Calculated properties

C10H14B2CdCl4N2O4 in P-1, triclinic, small electron polaron; r2SCAN+rVV10; self-trapping energy 0.43 eV; level position below the CBM 1.03 eV; structural distortion energy ΔE_dist 0.60 eV; migration barrier 0.09 eV
MgCdGe2As4 in I-4, tetragonal, self-localized hole; r2SCAN+rVV10 (remark: no self-trapped carrier was found); self-trapping energy 0.00 eV
Cu2InGaTe2Se2 in C2, monoclinic, self-localized hole; r2SCAN+rVV10 (remark: no self-trapped carrier was found); self-trapping energy 0.00 eV
Zn2TeSe in Cm, monoclinic, self-localized hole; r2SCAN+rVV10 (remark: no self-trapped carrier was found); self-trapping energy 0.00 eV
YCuS2 in Pnma, orthorhombic, small electron polaron; r²SCAN (remark: no self-trapped carrier was found); self-trapping energy 0.00 eV
Sr2MgH6 in P-3m1, trigonal, self-localized hole; r²SCAN (remark: no self-trapped carrier was found); self-trapping energy 0.00 eV
C9H8O4S in P-1, self-trapped electron; r2SCAN+rVV10; self-trapping energy 0.32 eV; level position below the CBM 0.92 eV; structural distortion energy ΔE_dist 0.60 eV; migration barrier 0.32 eV
Ba2Mg(BO3)2 in R-3m, rhombohedral, self-localized hole; r²SCAN; self-trapping energy 0.44 eV; energy level above the valence band maximum 1.58 eV; structural distortion energy ΔE_dist 1.14 eV
Na2S2O3 in P2_1/c, monoclinic, small electron polaron; r²SCAN; self-trapping energy 2.16 eV; level position below the CBM 4.48 eV; structural distortion energy ΔE_dist 2.32 eV
BaTa2O6 in P-31m, trigonal, self-localized hole; r²SCAN; self-trapping energy 0.75 eV; energy level above the valence band maximum 2.46 eV; structural distortion energy ΔE_dist 1.71 eV
TmAcWO6 in P312, self-trapped hole; r²SCAN; self-trapping energy 0.78 eV; energy level above the valence band maximum 2.27 eV; structural distortion energy ΔE_dist 1.49 eV; migration barrier 0.36 eV
Hf2ZrPt4Sb4 in I-42m, tetragonal, small electron polaron; r²SCAN (remark: no self-trapped carrier was found); self-trapping energy 0.00 eV
GaAlTe3 in Cc, self-trapped electron; r2SCAN+rVV10 (remark: no self-trapped carrier was found); self-trapping energy 0.00 eV
HTeO3 in Pna21, self-trapped electron; r2SCAN+rVV10; self-trapping energy 0.92 eV; level position below the CBM 2.21 eV; structural distortion energy ΔE_dist 1.29 eV; migration barrier 0.26 eV
Tl3Cu3Ta2S8 in C2, monoclinic, small electron polaron; r2SCAN+rVV10 (remark: no self-trapped carrier was found); self-trapping energy 0.00 eV
Ca2AgBiS4 in Fmm2, orthorhombic, small electron polaron; r²SCAN (remark: no self-trapped carrier was found); self-trapping energy 0.00 eV
AlVO4 in P-1, self-trapped electron; r²SCAN; self-trapping energy 0.90 eV; level position below the CBM 1.86 eV; structural distortion energy ΔE_dist 0.96 eV; migration barrier 0.36 eV
BaP8 in P-1, triclinic, self-localized hole; r²SCAN (remark: no self-trapped carrier was found); self-trapping energy 0.00 eV
Rb2PdF6 in Fm-3m, cubic, self-localized hole; r²SCAN; self-trapping energy 0.88 eV; energy level above the valence band maximum 1.88 eV; structural distortion energy ΔE_dist 1.00 eV
SrCuAs in P6_3/mmc, hexagonal, small electron polaron; r²SCAN (remark: no self-trapped carrier was found); self-trapping energy 0.00 eV
BaZn(CO3)F2 in P6_3/m, hexagonal, small electron polaron; r²SCAN; self-trapping energy 1.49 eV; level position below the CBM 4.00 eV; structural distortion energy ΔE_dist 2.51 eV; migration barrier 0.98 eV
Li8N2Se in I4_1md, tetragonal, small electron polaron; r²SCAN (remark: no self-trapped carrier was found); self-trapping energy 0.00 eV
CuInZrSe3 in Cmcm, self-trapped hole; r²SCAN (remark: no self-trapped carrier was found); self-trapping energy 0.00 eV
La3CuGeSe7 in P6_3, hexagonal, small electron polaron; r2SCAN+rVV10 (remark: no self-trapped carrier was found); self-trapping energy 0.00 eV